Simulation summary

Vanadium at the Zr position in monoclinic zirconia (charge 0, spin 1/2, about C1 symmetry, nucleus: V with 6 O at 1.76 to 2.35 Å, part of the defect and with the most spin) was studied in PBEsol on HSE06 geometries (remark: not checked against measurements), where its ⁵¹V nuclear quadrupole coupling constant (NQCC) equals -8.49 MHz.

Vanadium at the Ga position in IGZO (InGaZnO4) (P2/m, No. 10) (Ga and Zn ordered in rows, charge 0, spin 1, about Cs symmetry, nucleus: V with 5 O at 1.89 to 2.14 Å, part of the defect and with the most spin) was studied in PBEsol on HSE06 geometries (remark: not checked against measurements), where its ⁵¹V nuclear quadrupole coupling constant (NQCC) equals 7.31 MHz.